With r2SCAN+rVV10, we obtain for orthorhombic CaPbTi2O6 in Pmc2_1 an enthalpy of formation of -3.0 eV/atom. With DFT (r2SCAN), we obtain for Ni3Ga7 in Im-3m an atomic volume of 15 Å³ per atom. Calculations on monoclinic RbTlBi2S4 in P2/m with r2SCAN, averaged at 300 K yield an average hole effective mass of 0.37 mₑ. With DFT (r2SCAN), we obtain for rhombohedral Ru2Os8B13H in R3m a mass density of 13.62 g/cm³, a cohesive energy E_c of 6.92 eV/atom and a density of states at the Fermi level of 0.21 per eV per atom. Calculations on hexagonal Rb3Bi in P6_3/mmc with hybrid DFT (HSE06) yield a calculated minimum direct band gap of 0.39 eV. Calculations on rhombohedral MoO3 in R3c with DFT (r2SCAN) yield a largest squared coupling factor of the longitudinal thickness mode of 65.0 %, a maximum longitudinal piezoelectric strain coefficient of 165.9 pC/N, an e_33,max of 4.23 C/m2, a maximum effective transverse piezoelectric coefficient e31,f of 6.71 C/m2, a maximum longitudinal piezoelectric voltage coefficient of 176.5 mV m/N and a maximum piezoelectric energy-harvesting FOM (e31,f)²/(ε_0ε_r) of 76.9 GPa. Calculations on BiSb(AsO4)2 in Pm with DFT (r2SCAN) yield a mass density of 5.63 g/cm³, an energy relative to competing phases of 21 meV per atom and a cohesive energy E_c of 4.16 eV/atom. With DFT (r2SCAN), we obtain for hexagonal AcPa2Pt3P3 in P-6m2 a magnetization M of 0.0 μ_B/atom. Calculations on trigonal Na2HfF6 in P321 with DFT (r2SCAN) yield a mass density of 4.28 g/cm³, an energy relative to competing phases of 24 meV per atom and a cohesive energy E_c of 5.17 eV/atom. With r2SCAN+rVV10, we obtain for tetragonal Sr2MgO2Cl2 in I4/mmm a calculated E_g of 4.2 eV. Calculations on LaTh2Sb3 in P-3m1 with PBEsol with the coupling to phonons yield an electronic heat capacity coefficient γ_el of 10.49 mJ/(mol K²). Calculations on monoclinic Li2BiO2(OH) in Pm with hybrid DFT (HSE06) yield a calculated E_g of 2.2 eV.